According to DFT-HSE06, the (001) surface of BaZnSe2 [Pnma] (22.8 Å film) has a computed bandgap of 2.56 eV.
According to DFT-PBEsol, the point defect N_O (site 3 of 3) in InNa3P2O8 [C2/m] (1 in 24) has a cell spin magnetic moment of 1 μB and a largest atomic spin magnetic moment of 0.489 μB.
According to GAM, Ta3B2 [P4/mbm] has a DOS near E_F (about ±0.4 eV) of 0.290 states/eV per atom.
At the DFT-HSE06 level, GaNbTiC [P63mc] shows a DOS near E_F (about ±0.4 eV) of 0.243 states/eV per atom, a Hill shear modulus of 124.2 GPa, an E_Hill of 302.9 GPa, a C11 of 351.9 GPa, a C12 of 103.0 GPa and a C13 of 104.1 GPa.